Compound & Theory & Remark & Result \\
\hline
Cmcm ScSi(001)/Pnma ZrPtGe(101) & r2SCAN+rVV10 & - & work of separation 3.71 J/m²; shortest distance across 2.46 Å; contact potential -0.17 eV \\
P-6m2 LiPd(10-10) on Pnma CoB(210) & r2SCAN+rVV10 & - & work of separation 3.33 J/m²; shortest distance across 2.02 Å; contact potential -0.89 eV \\
P6₃/mmc Ti₂GaN(0001)/F-43m BP(110) & r2SCAN+rVV10 & this method failed a lab check: work of separation & work of separation 4.04 J/m² \\
Fddd Sc₂S₃(001)/Ia-3 Y₂O₃(110) & r2SCAN+rVV10 & - & work of separation 1.24 J/m²; shortest distance across 1.98 Å; interface dipole 1.84 eV \\